r²SCAN predicts that a Zn atom (bonded to 3 O; 3.01 Å from the defect) at interstitial H (charge +1; as a hydroxyl; nearest metals In at 2.8 Å, In at 2.8 Å, Ga at 2.8 Å, In at 2.9 Å and Ga at 2.9 Å) in reduced-density amorphous InGaZnO4 (ρ = 4.75 g cm⁻³) (remark: not checked against measurements; a learned potential made the glass; without the cell's charged background, about 0.2 eV higher per unit of positive charge; with the core hole its sign may differ) has an initial-state Zn 1s core-level binding energy shift relative to the Zn average in the defect-free film of 0.78 eV and a defect-induced initial-state shift in the Zn 1s binding energy of the same atom of 0.18 eV.